Calculated properties

Task: estimate the r2SCAN+rVV10 result for the ligand transfer F* + Si(CH3)4 → CH3* + SiF(CH3)3, which hands CH3 to a top Y atom (originally bonded to 8 F) on YF3(010) (cell area 1.66 nm²).
Answer: interatomic C-Y distance in the activated complex (bond made by the reaction) 2.52 Å, interatomic Si-F distance in the activated complex (bond made by the reaction) 1.78 Å, r(Si-C) at the TS, bond broken 2.51 Å, r(F-Y) at the TS, bond broken 2.44 Å and ν_imag of the transition state (lower bound) 172 cm-1